Calculated properties

TaSi5C3Ge3 (Cm) by SevenNet-0 (machine-learned potential) => formation enthalpy 0.11 eV/atom
GaAl2As2Sb (Imm2) by MACE-MPA-0+D3(BJ) (machine-learned potential) => lowest zone-center optical phonon frequency (negative if imaginary) 72.82 1/cm